compound & symmetry & functional & remark & highest zone-center phonon [cm-1] \\
\hline
BaPbZr$_{2}$O$_{6}$ & Pmm2, no. 25 & PBEsol & without LO-TO splitting & 709 \\
RbTlSnF$_{6}$ & P3m1, no. 156 & SevenNet-0 (machine-learned potential) & without LO-TO splitting & 517 \\